At the ωB97M-V//ωB97X-D3(BJ) level, the gas-phase silylation SiH2Cl2 + SiH2Cl2 → SiHCl2SiHCl2 + H2 shows a Eckart tunneling factor at the highest transition state (100 °C) of 5.2, a Eckart tunneling factor at the highest transition state (200 °C) of 2.4, a Eckart tunneling factor at the highest transition state (300 °C) of 1.8 and a Eckart tunneling factor at the highest transition state (400 °C) of 1.5.
According to ωB97M-V//ωB97X-D3(BJ), SiBr4 + Si2H6 → SiHBr3 + SiH3SiH2Br (gas-phase ligand exchange) has a Eckart tunneling factor at the highest transition state (100 °C) of 1, a Eckart tunneling factor at the highest transition state (200 °C) of 1, a Eckart tunneling factor at the highest transition state (300 °C) of 1 and a Eckart tunneling factor at the highest transition state (400 °C) of 1.
According to ωB97M-V//ωB97X-D3(BJ), the homogeneous gas reaction in which IrCl(CO)2 oxidatively adds H2 to afford IrH2Cl(CO)2 has a Eckart tunneling factor at the highest transition state (100 °C) of 1, a Eckart tunneling factor at the highest transition state (200 °C) of 1, a Eckart tunneling factor at the highest transition state (300 °C) of 1 and a Eckart tunneling factor at the highest transition state (400 °C) of 1.
At the ωB97M-V//ωB97X-D3(BJ) level, the gas-phase protolysis WCl5 + HN(CH3)2 → W(N(CH3)2)Cl4 + HCl shows a Eckart tunneling factor at the highest transition state (100 °C) of 1.3, a Eckart tunneling factor at the highest transition state (200 °C) of 1.2, a Eckart tunneling factor at the highest transition state (300 °C) of 1.1 and a Eckart tunneling factor at the highest transition state (400 °C) of 1.1.
At the ωB97M-V//ωB97X-D3(BJ) level, TaI5 + Al(C2H5)3 → Ta(C2H5)I4 + Al(C2H5)2I (gas-phase ligand exchange) shows a Eckart tunneling factor at the highest transition state (100 °C) of 1, a Eckart tunneling factor at the highest transition state (200 °C) of 1, a Eckart tunneling factor at the highest transition state (300 °C) of 1 and a Eckart tunneling factor at the highest transition state (400 °C) of 1.
According to ωB97M-V//ωB97X-D3(BJ), the gas-phase reaction MoH2Cp2 + C6H5OH → MoH(OC6H5)Cp2 + H2 (second reactant: a molecular model of a phenolic hydroxyl; surface modeled: an oxidised carbon mask, or a resist) has a Eckart tunneling factor at the highest transition state (100 °C) of 1.3, a Eckart tunneling factor at the highest transition state (200 °C) of 1.2, a Eckart tunneling factor at the highest transition state (300 °C) of 1.1 and a Eckart tunneling factor at the highest transition state (400 °C) of 1.1.
At the ωB97M-V//ωB97X-D3(BJ) level, gas-phase silyl group transfer between SnCl2 and SiH4 producing Sn(SiH3)Cl and HCl shows a Eckart tunneling factor at the highest transition state (100 °C) of 1.6, a Eckart tunneling factor at the highest transition state (200 °C) of 1.3, a Eckart tunneling factor at the highest transition state (300 °C) of 1.2 and a Eckart tunneling factor at the highest transition state (400 °C) of 1.2.
According to ωB97M-V//ωB97X-D3(BJ), the gas-phase reaction RuO4 + SiCl(OSiH3)3 → RuO3(OSi(OSiH3)3)Cl (second reactant: a molecular model of a chloride; surface modeled: silica) has a Eckart tunneling factor at the highest transition state (100 °C) of 1, a Eckart tunneling factor at the highest transition state (200 °C) of 1, a Eckart tunneling factor at the highest transition state (300 °C) of 1 and a Eckart tunneling factor at the highest transition state (400 °C) of 1.